compound	theory	shortest Mg-S distance, centre to ligand [angstrom]	longest Mg–S distance from central atom to ligand [angstrom]	IAO charge on the central Mg [e]	q(Mg) of the central atom from Bader analysis [e]	r(M···M) between the two central atoms [angstrom]
gaseous [Mg(SH)2]2	PBE0-D3(BJ)	2.290	2.464	1.45	1.63	3.224